Computed values

[DFT (r2SCAN)] AsCu3S3Se in Cm, #8: bulk elastic modulus = 78 GPa
[DFT (r2SCAN)] Pd2InTe in P21/c: atomic volume = 21.0 Å³ per atom
[hybrid DFT (HSE06)] La3NTe3 in Pnma, #62: atomic volume = 31.6 Å³ per atom
[DFT (r2SCAN)] Bi2K5Sb2 in C2/m, #12: G-modulus = 9 GPa, tensile modulus = 23 GPa
[r2SCAN, from the Fermi surface] CN3Ti4 in I4/mmm, #139: average plasma frequency = 5.97 eV
[hybrid DFT (HSE06)] MgO4Zn3 in Cm, #8: maximum directional lattice thermal conductivity κ_lat at T = 300 K (BTE with HSE06 force constants) = 36.54 W m-1 K-1
[r2SCAN+rVV10] Cd2Na7 in P-3m1, #164: density = 2.41 g cm⁻³, decomposition energy ΔE_d (compound minus competing phases) = 40 meV per atom, cohesion energy = 1.18 eV/atom, total density of states (TDOS) at E_F = 0.45 per eV per atom
[phonons at Γ and the response to a field (r2SCAN)] Al2SiSe in I-42d: DC dielectric constant specified in the AMSET settings = 11.7, effective PO phonon energy ħω_PO = 40 meV
[r2SCAN+DMFT at 600 K with a fixed double counting] CoY in Pm-3m, #221: band gap in the paramagnetic state (DMFT optics) = 0.0 eV, R(5000 nm) from DMFT = 88 %, share of incident solar energy absorbed by a flat surface in DMFT = 42.4 %
[Boltzmann transport with scattering in proportion to the density of states (r2SCAN's bands fitted to HSE06's, with spin-orbit coupling)] Cd4ZnS5 in R3m: thermopower at 600 K for hole doping of 10²¹ cm⁻³ in the DOS scattering model = 71 uV/K
[DFT (r2SCAN)] MgCoNi in Amm2: density = 6.05 g cm⁻³, decomposition energy ΔE_d (compound minus competing phases) = 26 meV per atom, cohesion energy = 3.75 eV/atom, total density of states (TDOS) at E_F = 0.62 per eV per atom
[DFT (r2SCAN)] Li2Ga7 in Cm (remark: without LO-TO splitting): highest-frequency Γ mode without LO–TO splitting = 381 cm⁻¹